Simulation summary

We ran SevenNet-0 (machine-learned potential) on YPtAu2 (I4/mmm) and found that its lowest zone-center optical phonon frequency (negative if imaginary) is 56.85 cm^-1.